Simulation summary

Ba2BiNbO6 (#123) / SevenNet-0 (machine-learned potential) / E_form -2.36 eV per atom
YGe2SbTe5 (#156) / SCAN (remark: doubtful: it includes the strain energy of another functional's geometry) / E_form -0.47 eV per atom
vacancy-ordered double perovskite Rb2SnBr6 (Fm-3m) / DFT (PBE) (remark: without LO-TO splitting) / highest phonon wavenumber at q = 0 (without LO–TO splitting) 198 cm^-1
SrPbSiGeO6 (Pmmm), -1.5% biaxial strain in the (001) plane / DFT (PBEsol) / unit-cell parameter a 3.710 Å / lattice parameter b 5.210 Å / lattice constant c 5.340 Å / D_calc 7.909 g cm⁻³ / ⟨d_NN⟩ 1.982 Å / smallest first-neighbour distance of oxygen 1.808 Å
AlBN2 (P3m1) / rev-vdW-DF2 / volume per atom 8.2 Å³/atom
sodium tetrathioarsenate (#217) / DFT (PBEsol) (remark: without LO-TO splitting) / highest phonon wavenumber at q = 0 (without LO–TO splitting) 393 cm^-1
Nb2S5 (#139) / DFT (PBEsol) / mean density of states in a window of roughly ±0.2 eV centred on E_F 0.448 states/eV per atom
NaInSnO4 (Pmc21) / DFT (r2SCAN) / volume per atom 12.5 Å³/atom